Calculated properties

cubic AuAl2 (space group No. 225), Na_Al by RPBE on r2SCAN geometries (remark: not checked against measurements) => defect formation energy of dissolved Na, chemical potentials fixed by bulk Na and bulk Al 1.13 eV